Simulation summary

Ba2ZrNbO6 (Fm-3m) by r²SCAN => ΔHf -3.34 eV per atom
Ti5NbPt2 (P-4m2) by r²SCAN => ΔHf -0.68 eV per atom
Y2Au6Si3 (P-62m) by r²SCAN => ΔHf -0.58 eV per atom
K2Zn2BiAs (P-6m2) by r2SCAN+rVV10 => ΔHf -0.42 eV per atom
Y2MnO2Se2 (C2/m) by r²SCAN => ΔHf -2.64 eV per atom
TiNbCr (Imma) by r²SCAN => ΔHf 0.20 eV per atom
MnSb2S4 (C2/m) by r2SCAN+rVV10 => ΔHf -0.53 eV per atom
Mg5Pd4Ag (P4/mmm) by r²SCAN => ΔHf -0.62 eV per atom
Se2Br (C2/m) by r2SCAN+rVV10 => ΔHf -0.04 eV per atom
Nb3WMn4 (Pmmm) by r²SCAN => ΔHf 0.08 eV per atom
Ag3Mn3TiS8 (R-3m) by r²SCAN => ΔHf -0.78 eV per atom
LaNi (Pnma) by r²SCAN => ΔHf -0.26 eV per atom; vs experiment: LaNi (Cmcm): formation enthalpy = -49.6 kJ/mol (298 K, high temperature calorimetry)